[PBEsol on HSE06 geometries] HfO2 (Pca21), Zr on Hf's site next to a vacancy of O, charge -1, spin 1/2, on the O site with 4 Hf at a mean 2.18 Å, about C1 symmetry, nucleus: Hf with 6 O at 2.05 to 2.22 Å, 3.22 Å from the atom with the most spin (remark: the electron may be partly the host's own): net spin within the atom's Voronoi cell = 0.103 electrons